First-principles data

Crystal & Space group & Method & Remark & Bulk modulus K [GPa] \\
\hline
AlAs4Ga2In & P-42m, no. 111 & PET-MAD-S 1.6 (machine-learned potential) & - & 62 \\
Mg5Sr & P6/mmm, no. 191 & r²SCAN & - & 31 \\
MnNi5Fe2 & I4/mmm & PET-OMat-S (machine-learned potential) & - & 169 \\
GeSnTe2 & P4/mmm & LDA & - & 55 \\
Ge3SSe5 & P31m & r2SCAN+D3(BJ) & - & 38 \\
Ga4As3Bi & P-43m & LDA & - & 66 \\
ordered ZnSe0.8Te0.2 & I4/mmm, no. 139 & MACE-MPA-0 (machine-learned potential) & - & 63 \\
AuGaSr2 & Amm2, no. 38 & MACE-MPA-0 (machine-learned potential) & doubtful: it relaxed to a cell whose proportions differ from the given one's by over 8% & 28 \\
CrCsSe2 & R-3m, no. 166 & GGA-PBEsol & - & 48 \\
HfSn2O6 & P-31m & r²SCAN & - & 210 \\
Pt4RuZn & P4/mmm, no. 123 & GGA-PBEsol & - & 265 \\
As4Ga5N & Imm2, no. 44 & PET-OMat-S (machine-learned potential) & - & 68 \\